orthorhombic PbO (plumbous oxide) (No. 19), (010) slab, 8.2 Å thick film by HISS → calculated band gap 3.40 eV; vs experiment: bulk PbO (phase not stated): band gap 2.8 eV
cubic Mn3Rh (111) surface (No. 221), 10.3 Å thick film by PBEsol (remark: doubtful) → calculated band gap 0.00 eV